unsupported w-GaN(11-20) film (P6_3mc, 10 cation layers), clean slab
functional: r²SCAN+rVV10
remark: the same calculation in HSE06 missed its lab check; the k-mesh can miss a band edge
IE from the bulk valence band edge (two-face mean): 6.08 eV

the reaction HfI2* → HfI* + I* on Si-terminated HfSi(210) (axes b < c < a)
functional: rev-vdW-DF2
hafnium-iodine distance in the activated complex (bond being broken): 4.23 Å
rigid-slab imaginary frequency at the first-order saddle point, given as a positive number: 24 cm-1
transition-state net Bader charge of the adsorbate: -0.18 e
change in forward activation energy on including zero-point energy: -0.01 eV

gaseous Al(CH2Ph)Cl2⁻, doublet, anion of: (benzyl)dichloroaluminium
functional: ωB97X-D3(BJ)
charge on the Al atom from Hirshfeld population analysis (HPA): 0.14 e
Hirshfeld charge on the benzyl ligand: -0.42 e
minimum Hirshfeld atomic charge q(Cl): -0.37 e
highest q_Hirshfeld among the Cl atoms: -0.35 e
Hirshfeld ρs(Al): 0.74
Hirshfeld spin population on the benzyl ligand: 0.12

4H-silicon carbide [P6_3mc], As_Si-V_C associate, 4H polytype, charge 0, spin 1/2, on the hexagonal site of Si and the quasi-cubic site of C, about Cs symmetry, nucleus: As with 3 C at 1.97 to 2.01 Å, part of the defect, 3.07 Å from the atom with the most spin
functional: HSE06
⁷⁵As nuclear quadrupole coupling constant: -173 MHz
electric field gradient asymmetry parameter: 0.05
Voronoi spin population of the atom: 0.037 electrons
local s-channel spin population (PAW-sphere projection): 0.001 electrons
integrated p spin density inside the atomic PAW sphere: -0.001 electrons
d-projected spin magnetization within the atom's PAW sphere: 0.007 electrons

reaction of [Ca(H2O)9]²⁺ with C2H6O7P2²⁻ in water to give [Ca(C2H6O7P2)(H2O)5] and 4 H2O, ligand, in any protonation state: 1-hydroxyethane-1,1-diphosphonate
functional: ωB97M-V/SMD//B3LYP-D4 with no outer waters
remark: this method missed its lab check; the method's mean absolute error on like measurements is 8.1 log units
binding constant expressed as log10 K at 25 °C: 14.6
standard reaction free energy ΔG° at 25 °C: -83.1 kJ mol⁻¹

freestanding (100)-oriented tetragonal ZrO2 (P42/nmc) thin film with a thickness of 8 cation layers, indexed in a 3.6 × 3.6 × 5.2 Å basis, double-sided HF adsorption, 1 per side per 37 Å² cell
functional: r²SCAN+rVV10
remark: not checked against measurements; sensitive to the arrangement of H; the k-mesh can miss a band edge
χ (bulk CBM, two-surface average): 3.10 eV

polar dissociation of an isolated SiFClBrI molecule to SiFClBr⁺ and I⁻ by electron impact
functional: PBE0-D3(BJ)//ωB97X-D3(BJ)
remark: not checked against measurements
reaction threshold energy from thermochemistry at 0 K: 8.27 eV

triclinic ordered Hf0.5Zr0.5O2 [P-1], point defect H_O, ordered alloy, Wyckoff position 2i with 1 Hf, 2 Zr and 1 O neighbors at an average distance of 2.20 Å
functional: r2SCAN
number of unpaired electrons in the +1 charge state: 0.0
number of unpaired electrons in the 0 charge state: 1
number of unpaired electrons in the -1 charge state: 0.0

the bcc W(110) / 7 atomic planes of Ta-terminated rock-salt TaN(111) / bcc W(110) junction, listed from the bottom up, matched at 6:5:6 surface cells, strained by up to 1.3%, each crystal's close-packed rows turned from the last one's by 19° then 19°
functional: PBEsol
remark: the same calculation in r2SCAN missed its lab check; an idealized interface
interfacial adhesion energy of the top W on TaN: 5.66 J/m2

isolated neutral La–La atom pair, lowest electronic state found, classical scattering, repulsive part of the potential, vs. center-of-mass energy
functional: scalar-relativistic MP2
remark: not checked against measurements; less sure, as one determinant describes the pair poorly
momentum transfer cross-section σmt at a collision energy of 100 eV: 6.57 Å²
momentum transfer cross-section σmt at a collision energy of 300 eV: 4.06 Å²

amorphous SiBCN with 8 at.% H (Si28B24N54C8H10 model), reaction Si-N + NH3 → Si-NH2 + H-N of one molecule with one Si-N bond, in the pre-reaction complex at one representative 1.75 Å Si–N bond, attacked Si coordinated by 4 N, leaving N by 3 Si at 99° and 125° to that bond
functional: r²SCAN+rVV10
remark: the glass is a bond-switching model
net atomic charge on the attacked Si (Bader): 3.11 e
net Bader charge on the departing N: -2.32 e
net atomic charge of the molecule's N from Bader analysis: -1.18 e
Bader charge on the transferred H atom: 0.41 e

gaseous WCl5(OMe2), name: pentachloro(dimethyl ether)tungsten
functional: ωB97X-D3(BJ)
charge on the W atom from Hirshfeld population analysis (HPA): 0.49 e
minimum Hirshfeld atomic charge q(Cl): -0.18 e
highest q_Hirshfeld among the Cl atoms: -0.10 e
Hirshfeld charge on the dimethyl ether ligand: 0.23 e
Hirshfeld ρs(W): 0.75
min. Hirshfeld spin on one Cl atom: 0.00

a-InGaZnO4 at a low density of 5.24 g/cm³, O atom (bonded to 1 In, 1 Ga and 1 Zn; 3.12 Å from the defect) at an O vacancy (charge 0; the missing O was bonded to 2 In, 1 Ga and 1 Zn; nearest metals Ga at 1.6 Å, Zn at 1.7 Å, In at 2.5 Å, In at 3.2 Å and Ga at 3.8 Å)
functional: LAK on r²SCAN geometries
remark: such values missed their lab check; a learned potential made the glass
¹⁷O quadrupolar coupling constant C_Q: 4.71 MHz

gas-phase reaction ZrMe4 + NH3 → ZrMe3(NH2) + CH4
functional: ωB97M-V//PBE0-D3(BJ)
remark: not checked against measurements; the barrier from the reactants' complex may be much higher
ΔH^‡ at 298 K for one step, referenced to isolated reactants: 31.3 kJ mol⁻¹
ΔG^‡ at 298 K, 1 bar for one step, referenced to isolated reactants: 73 kJ mol⁻¹
ΔG^‡ at 500 K, 1 bar for one step, referenced to isolated reactants: 100 kJ mol⁻¹
ΔG^‡ at 700 K, 1 bar for one step, referenced to isolated reactants: 127 kJ mol⁻¹

AlH2F_ads on molybdenum (110)
functional: r²SCAN+rVV10//rev-vdW-DF2
remark: the same calculation in rev-vdW-DF2 missed its lab check on binding energies; some starts fell apart, so it may be short-lived
adsorption Gibbs free energy ΔG_ads(T, p) at T = 200 °C and p = 10 Pa, harmonic approximation: -2.14 eV
adsorption Gibbs free energy ΔG_ads(T, p) at T = 300 °C and p = 10 Pa, harmonic approximation: -1.90 eV
adsorption Gibbs free energy ΔG_ads(T, p) at T = 400 °C and p = 10 Pa, harmonic approximation: -1.65 eV

Al(CH3)Cl(ads) → Al(CH3)(ads) + Cl(ads) on Al-terminated Al3Ti(110)
functional: RPBE//rev-vdW-DF2
remark: this method puts whole depositions too far uphill
reaction energy with each species adsorbed separately: 0.19 eV